bare monoclinic ZrO2(-111), surface Zr atom (bonded to 6 O, and to 2 F of the adsorbate; 0.4 Å below the adsorbate-free surface's top heavy atom) beside reacted XeF2 (split into Xe (on Zr) and 2 × F (on Zr)), coverage 0.75 per nm² by HSE06 ΔSCF on r2SCAN+rVV10 geometries (remark: its lab check passed, but had no case like this; its calibration, in a metal, may not carry over; other products may be lower; less sure for a transition metal in a compound) => binding energy E_b of the zirconium 3d5/2 level with respect to the vacuum level of the surface without adsorbates (calibrated to one measured line) 186.87 eV
gas-phase reaction ZrCl3(OPh) → ZrCl3 + OPh by PBE0-D3(BJ) (remark: not checked against measurements) => bond dissociation enthalpy (BDE) at 298 K 401.1 kJ/mol, reaction entropy at a temperature of 298 K and a pressure of 1 bar 160 J/(mol K)
diamond (C), substitutional O impurity paired with a single vacancy, charge -1, spin 3/2, about Cs symmetry, nucleus: C with 4 C at 1.53 to 1.55 Å, 6.6 Å from the atom with the most spin by r2SCAN on HSE06 geometries (remark: the ground state is unsure) => ∫(ρ↑ − ρ↓) dV over the atom's Voronoi cell 0.031 electrons
WOI4 adsorbed on the Si-terminated (112) surface of tetragonal WSi2 by RPBE//rev-vdW-DF2 (remark: the same calculation in rev-vdW-DF2 missed its lab check on binding energies; the surface itself rearranges; some starts fell apart, so it may be short-lived) => Gibbs adsorption energy within the harmonic approximation at 200 °C and 10 Pa -0.41 eV, Gibbs adsorption energy within the harmonic approximation at 300 °C and 10 Pa -0.12 eV, Gibbs adsorption energy within the harmonic approximation at 400 °C and 10 Pa 0.17 eV
peroxide defect formed by hole self-trapping (charge state +2) in amorphous In-Ga-Zn-O (In:Ga:Zn = 1:3:6), charge +2, as a peroxide ion, with O bonded to Zn at 1.94 Å, Zn at 1.96 Å, Zn at 2.22 Å, and O bonded to Zn at 1.94 Å, In at 2.43 Å by r2SCAN (remark: a learned potential made the glass; the holes would rather be in the valence band) => d(O–O) 1.523 angstrom, maximum harmonic wavenumber ν̃_max of the defect atoms, host held fixed 792 cm^-1, average net Bader charge on that O -0.70 e
a-Al2O3 (7.2 OH/nm²), reaction Hf(NO3)4 → Hf(NO3)3* + NO3*, 1.11 nm² cell by ωB97M-V//r2SCAN+rVV10 (remark: r2SCAN+rVV10 missed its lab check on barriers; a lower path may exist; one patch of a glass that a learned potential made; other bonds change too; the slab has a lower form) => ΔE_TS (vs. separated reactants) -0.61 eV
tricarbonyl(1,3-cyclohexadiene)ruthenium adsorbed on amorphous Si2N2O with 1.7 NH2, 3.4 OH and 3.4 NH per nm², coverage 0.85 per nm², intact by HSE06-D3//r2SCAN+rVV10 (remark: not checked against measurements; one small patch, and a learned potential made the glass; the surface is metastable, as it has a lower form) => adsorption energy E_ads (negative = exothermic) -0.89 eV
formation of CHCHCHCC* and CH* from CHCHCHCCCH* on (10-11)-oriented hexagonal MoSi2 with a terminating Si layer by rev-vdW-DF2 (remark: not checked against measurements) => reaction energy E_rxn, non-interacting separate adsorbates -0.24 eV
the gas-phase protolysis MoCl4 + CH3OH → Mo(CH3O)Cl3 + HCl by r2SCAN-D4//ωB97X-D3(BJ) (remark: the same calculation in ωB97M-V missed its lab check on transition metals' reaction enthalpies) => enthalpy of reaction at 298 K 13.7 kJ/mol
SiHF2 on Ni-terminated δ-Ni2Si(100), axes b < a < c by rev-vdW-DF2 (remark: this method missed its lab check) => ΔE_form with HF, SiH4 and H2 gases as the energy reference -3.92 eV
indium zinc oxide (amorphous, 1 In per 3 Zn), O atom (bonded to 1 In and 3 Zn; 3.98 Å from the defect) at interstitial H (charge -1; as a hydroxyl; nearest metals Zn at 2.6 Å, In at 2.7 Å, In at 2.8 Å, Zn at 2.9 Å and Zn at 2.9 Å) by r2SCAN (remark: such values missed their lab check; a learned potential made the glass; it may ionize in a larger cell; metals trap two of the electrons, and in HSE06 such forms are almost never as stable as charge +1) => ¹⁷O C_Q -1.85 MHz, quadrupolar asymmetry parameter η_Q 0.81
BH* + * → B* + H* on Mo(111), with * a surface site by harmonic transition-state theory on rev-vdW-DF2 (remark: this method missed its lab check on barriers) => log10 of the forward rate constant in s⁻¹ at 200 °C 7.9, log10 of the forward rate constant in s⁻¹ at 300 °C 8.6, log10 of the forward rate constant in s⁻¹ at 400 °C 9.2, log10 of the reverse rate constant in s⁻¹ at 300 °C, per site at unit coverages 8.8
GaN (gallium nitride) [P6_3mc], ordered Al-for-Ga substitution (1 per 4 Ga sites), wurtzite structure, neutral Ga3AlN4 cell of symmetry P3m1, Al fills whole (0001) planes, in tension along [0001], other stresses relaxed by RPBE => true stress at 13.8% tensile strain 28.0 GPa, true stress at 15% tensile strain 26.7 GPa
α-AlF3(01-12) (CN = 5 site), reaction Al* + 3 F* + 2 SiBr4(g) → Al vacancy + AlFBr2(g) + 2 SiFBr3(g) at a top Al atom (originally bonded to 5 F), 1.92 nm² cell by ωB97M-V//r2SCAN+rVV10 (remark: r2SCAN+rVV10 missed its lab check on which materials etch) => overall reaction energy per atom removed 4.83 eV
gas-phase dissociation GeH2(vinyl)⁻ → GeH2 + C2H3⁻ by ωB97M-V//ωB97X-D3(BJ) (remark: not checked against measurements) => ΔE of dissociation at 0 K 3.37 eV
the reaction Ni(acac)2* → Ni(CH3C(O)CC(CH3)O)(acac)* + H* on Al/Ni-terminated NiAl(110) precovered with 1.8 acac per nm², 1.64 nm² cell, acac: acetylacetonate by r2SCAN+rVV10//rev-vdW-DF2 (remark: the same calculation in rev-vdW-DF2 missed its lab check on clean surfaces' barriers) => reaction barrier measured from the adsorbed reactant 1.34 eV, E_a,app (from the gas-phase reactant) -0.83 eV